Computed values

Within r²SCAN, cubic Ru8GeSi7 in Pm-3m is found to have a density of 8.93 g/cm³, an energy above competing phases of 25 meV/atom, a cohesive energy of 6.02 eV/atom and a states at Fermi level of 0.12 per eV per atom.

Within r²SCAN, NaSrAs in P-62m is found to have an energy of formation of -1.1 eV per atom.

The (1-10) surface of triclinic Sr10O17As4 in P1 was studied in r²SCAN (remark: may be polar), where its surface energy equals 0.8 J/m².

Within r2SCAN, from the Fermi surface, trigonal Co3Y2Si6 in P-3m1 is found to have a mean plasma frequency of 3.49 eV.

The (031) surface of orthorhombic OsRu2Zr3B3 in Amm2 was studied in r²SCAN, where its surface energy equals 2.8 J/m².

triclinic IrTi8Al15O40 in P1 was studied in HSE06, where its volume equals 10 Å³ per atom.

Within r2SCAN+rVV10, hexagonal scandium(III) telluride in P6_3/mcm is found to have a density of 5.27 g/cm³, a cohesive energy of 4.59 eV/atom and a states at Fermi level of 0.027 per eV per atom. Experimentally, Sc2Te3 (phase not stated) has a density of 5.29 g/cm³ and a cohesive energy of 4.38 eV per atom (heats of formation).

Within r2SCAN+rVV10, rhombohedral SnGeAs in R-3m is found to have a density of 5.71 g/cm³, an energy above competing phases of 43 meV/atom, a cohesive energy of 3.55 eV/atom and a states at Fermi level of 0.16 per eV per atom.

Within r²SCAN, BaSr2Fe2N4 in P-1 is found to have a volume of 18 Å³ per atom.

Within the study of adsorption in BEEF-vdW (on RPBE's structures), the (10-10) surface of hexagonal Sn4PtIr3 in P6_3/mmc (slab: large) is found to have a spread of the adsorption energy of H over BEEF-vdW's ensemble of 0.08 eV, a spread of the adsorption energy of S over BEEF-vdW's ensemble of 0.13 eV and a spread of the adsorption energy of H less that of S over BEEF-vdW's ensemble of 0.11 eV.

The (010) surface of monoclinic Cr4GaSc3Co4O16 in P2 was studied in r²SCAN (remark: may be polar), where its surface energy equals 1.9 J/m².

Within r2SCAN+rVV10, orthorhombic Na2CsAs in Pmmn is found to have a density of 3.18 g/cm³, an energy above competing phases of 4 meV/atom and a cohesive energy of 2.04 eV/atom.

Ca2AuAs in P21/m was studied in r²SCAN, where its shear modulus equals 32 GPa and its Young's modulus equals 79 GPa.

fcc lanthanum in Fm-3m was studied in r2SCAN+rVV10, where its energy of formation equals 0.0 eV per atom.

Ti4N3 in I4132 was studied in r²SCAN, where its volume equals 11 Å³ per atom.

The (101) surface of tetragonal Al3FeSb4 in P-4m2 was studied in r²SCAN (remark: may be polar), where its surface energy equals 0.6 J/m².